- fluorinated bixbyite In2O3(111), with 3.4 F per nm², ligand transfer F* + Zn(CH3)2 → CH3* + ZnF(CH3), which hands CH3 to a top In atom (originally bonded to 3 O and 3 F), 1.78 nm² cell: transition-state theory on RPBE//r2SCAN+rVV10 (remark: r2SCAN+rVV10 missed its lab check on barriers; a higher saddle may lie on the way; the barrier may be largely the molecule's release from another site) log10 of the rate of crossing the barrier in s⁻¹ (from the gas at 1 Torr, per free site, 150 °C) -15.7, log10 of the rate of crossing the barrier in s⁻¹ (from the gas at 1 Torr, per free site, 250 °C) -12.5, log10 of the rate of crossing the barrier in s⁻¹ (from the gas at 1 Torr, per free site, 350 °C) -10.3
- amorphous SiO2 with 4.1 F/nm², etch step (*O)SiF3 + CF3(g) → *O• + SiF3(CF3)(g) (CF3• breaking the last Si-O back bond, from the Si side; once the site has reacted with 2 HF), initial bond lengths at one Si site: Si–F 1.56, 1.57, 1.57 Å, Si–O 1.60 Å, cell area 1.45 nm²: transition-state theory on rev-vdW-DF2//r2SCAN+rVV10 (remark: r2SCAN+rVV10 missed its lab check on barriers; a lower path may exist; one patch of a glass that a learned potential made; one site of one small amorphous model; semilocal DFT tends to lower or remove radicals' barriers; the products lie above the transition state; the surface is metastable, as it has a lower form) log10 of the rate of crossing the barrier in s⁻¹ (from the gas at 1 Torr, per free site, 25 °C) -43.4, log10 of the rate of crossing the barrier in s⁻¹ (from the gas at 1 Torr, per free site, 250 °C) -24.7, log10 of the rate of crossing the barrier in s⁻¹ (from the gas at 1 Torr, per free site, 600 °C) -14.6, log10 of the rate constant of crossing the barrier in s⁻¹ (from the adsorbed state, 25 °C) -34.7
- H-covered (0001) surface of 4H-SiC, reaction SiH4(g) + H* → SiH3* + H2(g) (exchange with a surface group; the molecule's Si atom gives one of its own H atoms to the leaving group, and takes the surface's) at a surface Si atom, lateral cell area of 0.98 nm²: transition-state theory on ωB97M-V//r2SCAN+rVV10 with a CCSD(T) cluster correction (remark: not checked against measurements) log10 of the rate of crossing the barrier in s⁻¹ (from the gas at 1 Torr, per free site, 1100 °C) -2.3, log10 of the rate of crossing the barrier in s⁻¹ (from the gas at 1 Torr, per free site, 1350 °C) -0.8, log10 of the rate of crossing the barrier in s⁻¹ (from the gas at 1 Torr, per free site, 1600 °C) 0.3
- Si(100)-(2×1), with one H on each dimer atom, reaction Si-H* + TaCl5 → Si-Cl* + TaHCl4 (ligand's swap with surface hydrogen), 1.18 nm² cell: transition-state theory on HSE06-D3(BJ)//r2SCAN+rVV10 (remark: not checked against measurements) log10 of the rate of crossing the barrier in s⁻¹ (from the gas at 1 Torr, per free site, 200 °C) -0.8, log10 of the rate of crossing the barrier in s⁻¹ (from the gas at 1 Torr, per free site, 300 °C) -0.6, log10 of the rate of crossing the barrier in s⁻¹ (from the gas at 1 Torr, per free site, 400 °C) -0.4, log10 of the rate constant of crossing the barrier in s⁻¹ (from the adsorbed state, 100 °C) -1.5, log10 of the rate constant of crossing the barrier in s⁻¹ (from the adsorbed state, 200 °C) 1.4, log10 of the rate constant of crossing the barrier in s⁻¹ (from the adsorbed state, 300 °C) 3.3